Simulation summary

the Ba8Pb2Sn3Sb3O24(310) surface [#221] was studied in DFT-r2SCAN, where its surface energy per unit area equals 0.95 J m⁻².

Within DFT-r2SCAN, the DyGa2Sn14(100) surface [#216] is found to have a surface energy per unit area of 0.54 J m⁻².